Simulation summary

When InAlBP$_3$ (space group No. 44) is calculated with DFT-LDA (remark: doubtful), the electron band mass is 0.37 m₀. We ran HSE06 hybrid DFT on CaAlGeO$_4$F (space group No. 15) and found that its electron band mass is 0.43 m₀. When Li$_2$MgZrS$_4$ (space group No. 10) is calculated with DFT (PBEsol), the electron band mass is 0.42 m₀. When a sheet of SbSeCl (space group No. 166) (5 layers) is calculated with rVV10, the electron band mass is 0.18 m₀. When W$_3$S$_5$Te (space group No. 8) is calculated with r²SCAN+D3(BJ) (remark: doubtful), the electron band mass is 0.55 m₀. We ran DFT (PBEsol) on CsRbCdSnTe$_4$ (space group No. 23) and found that its electron band mass is 0.33 m₀. We ran mBEEF on YCuOSe (space group No. 129) and found that its electron band mass is 0.29 m₀. When FrOsF$_6$ (space group No. 148) is calculated with r²SCAN+D3(BJ)-ATM (remark: doubtful), the electron band mass is 6.54 m₀. When TaCl$_3$Br (space group No. 12) is calculated with OFR2, the electron band mass is 2.66 m₀. We ran SCAN on AuAlSe$_2$ (space group No. 122) and found that its electron band mass is 0.08 m₀. When Cs$_2$AuBr$_7$ (space group No. 139) is calculated with HSE06 hybrid DFT, the electron band mass is 0.52 m₀. We ran r2SCAN meta-GGA on Ba2AuP (space group Fm-3m) and found that its electron band mass is 0.17 m₀. We ran rev-vdW-DF2 on Zr$_4$O$_4$TeS$_3$ (space group No. 107) (remark: doubtful) and found that its electron band mass is 0.42 m₀. When Cs$_2$Rb$_2$TeSe (space group No. 74) is calculated with DFT (PBEsol), the electron band mass is 0.31 m₀. When Mg$_2$TaN$_3$ (space group No. 15) is calculated with BLYP, the electron band mass is 0.63 m₀. When Hf2ZrNi2Pd2As4 (space group Fmm2) is calculated with r²SCAN+rVV10, the electron band mass is 0.88 m₀. When Cs$_4$Rb$_4$Te$_3$Se (space group No. 107) is calculated with DFT (PBEsol), the electron band mass is 0.31 m₀. When CaB2F8 (space group C2/m) is calculated with r2SCAN meta-GGA, the electron band mass is 0.92 m₀. We ran DFT (PBEsol) on Sc$_2$VAsO$_8$ (space group No. 119) and found that its electron band mass is 1.80 m₀. We ran MS2 on AgGaSeSO$_8$ (space group No. 8) and found that its electron band mass is 0.46 m₀. We ran v2-sregTM on a sheet of Mo$_2$SeTe$_3$ (space group No. 8) (2 layers) and found that its electron band mass is 0.68 m₀. We ran r²SCAN+SOC on IrPTe (space group No. 29) and found that its electron band mass is 0.58 m₀. When GeSSe (space group Pccm) is calculated with mBJ, the electron band mass is 0.66 m₀. We ran optB86b-vdW on KNa$_7$O$_4$ (space group No. 156) and found that its electron band mass is 0.28 m₀. When SrCa$_8$Bi$_6$ (space group No. 148) is calculated with vdW-DF3-opt1, the electron band mass is 0.10 m₀. We ran DFT (PBEsol) on Cs$_2$TlVSe$_4$ (space group No. 121) and found that its electron band mass is 1.28 m₀. When a sheet of Sn2InSbTe5 (space group P21) (2 layers) is calculated with r2SCAN meta-GGA (remark: doubtful: differences from other cells or methods may come from unequal k-meshes, smearings or other settings), the electron band mass is 0.41 m₀. We ran PBEsol+D3(BJ) on Ga2SeS (space group Pm) and found that its electron band mass is 0.18 m₀. When Mg$_6$SSe$_5$ (space group No. 12) is calculated with DFT (PBEsol) (remark: doubtful), the electron band mass is 0.29 m₀. We ran AM05 on Na$_2$Li$_3$SbO$_5$ (space group No. 8) and found that its electron band mass is 0.45 m₀. When Al$_3$PAs$_2$ (space group No. 5) is calculated with HISS, the electron band mass is 0.29 m₀. When CdSn$_5$Te$_5$S (space group No. 8) is calculated with r2SCAN meta-GGA (remark: doubtful: the gap is so narrow that the bands may be inverted), the electron band mass is 0.24 m₀.